Computed values

[r2SCAN+rVV10 with HSE06 band edges] Bi2Sn2O7 (110)/SrBi2O4 (100) heterojunction (remark: this method missed its lab check): conduction band step from the substrate to the film = -0.75 eV
[r2SCAN+rVV10 with HSE06 band edges] Pm-3m CsPbCl3(100) on Cmc21 SrBi2Ta2O9(100) (remark: this method missed its lab check): conduction band step from the substrate to the film = 0.04 eV
[r2SCAN+rVV10 with HSE06 band edges] HgI2 (001)/PbSe (100) heterojunction (remark: this method missed its lab check): conduction band step from the substrate to the film = -0.04 eV
[r2SCAN+rVV10 with HSE06 band edges] ZnSnAs2 (110)/Ba2BiSbO6 (11-20) heterojunction (remark: this method missed its lab check): conduction band step from the substrate to the film = -0.63 eV
[r2SCAN+rVV10 with HSE06 band edges] MgO (100)/Bi2Se3O10 (11-1) heterojunction (remark: this method missed its lab check): conduction band step from the substrate to the film = 3.31 eV
[r2SCAN+rVV10 with HSE06 band edges] PbS (100)/Cu2CdSiSe4 (010) heterojunction (remark: this method missed its lab check): conduction band step from the substrate to the film = 0.04 eV
[r2SCAN+rVV10 with HSE06 band edges] Sb2Se3 (100)/Pb2ZrTiO6 (110) [perovskite (100)] heterojunction (remark: this method missed its lab check): conduction band step from the substrate to the film = -1.54 eV
[r2SCAN+rVV10 with HSE06 band edges] Cs2HgO2 (101)/Bi2O2Se (103) heterojunction (remark: this method missed its lab check): conduction band step from the substrate to the film = 1.05 eV
[r2SCAN+rVV10 with HSE06 band edges] F-43m CdTe(100) on P4/nmm PbBrF(001): conduction band step from the substrate to the film = 0.53 eV
[r2SCAN+rVV10 with HSE06 band edges] PbS (111)/Ca2AsI (0001) heterojunction (remark: this method missed its lab check): conduction band step from the substrate to the film = -1.59 eV
[r2SCAN+rVV10 with HSE06 band edges] BiAlO3 (11-20)/AlP (110) heterojunction: conduction band step from the substrate to the film = -0.49 eV
[r2SCAN+rVV10 with HSE06 band edges] PbSe (100)/PbBr2 (100) heterojunction (remark: this method missed its lab check): conduction band step from the substrate to the film = -0.75 eV
[r2SCAN+rVV10 with HSE06 band edges] PbSe (110)/TlBiS2 (10-14) heterojunction: conduction band step from the substrate to the film = -0.01 eV
[r2SCAN+rVV10 with HSE06 band edges] Nb2O5 (100)/Bi2O2Te (112) heterojunction (remark: this method missed its lab check): conduction band step from the substrate to the film = 0.41 eV
[r2SCAN+rVV10 with HSE06 band edges] BiOF (001)/TiCoSb (100) heterojunction (remark: this method missed its lab check): conduction band step from the substrate to the film = -0.28 eV
[r2SCAN+rVV10 with HSE06 band edges] GeSb2Te4 (0001)/TlInTe2 (100) heterojunction (remark: this method missed its lab check): conduction band step from the substrate to the film = 0.20 eV
[r2SCAN+rVV10 with HSE06 band edges] I4mm Pb2ZrTiO6(110) [perovskite (100)] on P4/nmm LaOF(001): conduction band step from the substrate to the film = -3.14 eV
[r2SCAN+rVV10 with HSE06 band edges] V2O5 (001)/K3Bi (0001) heterojunction (remark: this method missed its lab check): conduction band step from the substrate to the film = 0.10 eV
[r2SCAN+rVV10 with HSE06 band edges] TiPtGe (100)/PbS (100) heterojunction (remark: this method missed its lab check): conduction band step from the substrate to the film = 1.53 eV
[r2SCAN+rVV10 with HSE06 band edges] YOF (0001)/Ge4As2Te7 (0001) heterojunction (remark: this method missed its lab check): conduction band step from the substrate to the film = 3.37 eV
[r2SCAN+rVV10 with HSE06 band edges] Bi2Te2Se (0001)/Ag5SbS4 (110) heterojunction (remark: this method missed its lab check): conduction band step from the substrate to the film = -0.66 eV
[r2SCAN+rVV10 with dielectric-dependent hybrid r2SCAN band edges] AlInP2 (112) [zincblende (110)]/SiGe (110) heterojunction, lattice match 2 (remark: not checked against measurements): conduction band step from the substrate to the film = 0.34 eV
[r2SCAN+rVV10 with HSE06 band edges] BiInO3 (110)/MgS (100) heterojunction: conduction band step from the substrate to the film = -1.16 eV
[r2SCAN+rVV10 with HSE06 band edges] Pnma GdScO3(100) on Pnma Bi2S3(100) (remark: 4f levels left out): conduction band step from the substrate to the film = 3.36 eV
[r2SCAN+rVV10 with HSE06 band edges] Ba2BiSbO6 (0001)/Na2S (111) heterojunction (remark: this method missed its lab check): conduction band step from the substrate to the film = -0.45 eV
[r2SCAN+rVV10 with HSE06 band edges] Ba2ZnN2 (001)/PbS (100) heterojunction (remark: this method missed its lab check): conduction band step from the substrate to the film = 0.21 eV
[r2SCAN+rVV10 with HSE06 band edges] P63mc PbI2(0001) [4H polytype] on F-43m AlAs(110) (remark: this method missed its lab check): conduction band step from the substrate to the film = -0.82 eV
[r2SCAN+rVV10 with HSE06 band edges] monoclinic BiVO4 (010)/Ge2Sb2Te5 (0001) heterojunction (remark: this method missed its lab check): conduction band step from the substrate to the film = -0.08 eV
[r2SCAN+rVV10 with HSE06 band edges] Bi12SiO20 (100)/cubic GaN (100) heterojunction: conduction band step from the substrate to the film = 0.02 eV
[r2SCAN+rVV10 with HSE06 band edges] Bi2S3 (100)/RbO (011) heterojunction: conduction band step from the substrate to the film = -3.18 eV
[r2SCAN+rVV10 with HSE06 band edges] hexagonal MoTe2 (0001)/PbS (100) heterojunction (remark: this method missed its lab check): conduction band step from the substrate to the film = 0.30 eV
[r2SCAN+rVV10 with HSE06 band edges] PbSe (100)/Ag2GeS3 (010) heterojunction (remark: this method missed its lab check): conduction band step from the substrate to the film = -0.60 eV